Calculated properties

Task: estimate the PBEsol on r2SCAN+rVV10 geometries result for a free-standing (110) film of 12 cation layers cut from polar orthorhombic (Pca21) HfO2 (polar axis c, bare) (remark: not checked against measurements).
Answer: surface formation energy (mean of both faces) 1.69 J/m², total energy relative to the bulk m-phase (P21/c) 379.7 meV per cation, parent bulk phase energy with the monoclinic (P21/c) bulk set to zero 60.0 meV per cation and absolute difference in E_vac between the top and bottom surfaces 0.01 eV

Task: estimate the PBEsol on r2SCAN+rVV10 geometries result for a free-standing (010) film of 6 cation layers cut from monoclinic (P21/c) ZrO2 (with 2 × (O replaced by NH) on each face per 27 Å² cell) (remark: not checked against measurements).
Answer: surface formation energy (mean of both faces, relative to the crystal and free NH3 and H2O at 0 K) 2.50 J/m², excess energy over the bulk monoclinic (P21/c) polymorph and free NH3 and H2O molecules at 0 K 696.6 meV per cation and E(products) − E(reactants) per O replaced by NH when the bare slab reacts with NH3 and liberates H2O 0.977 eV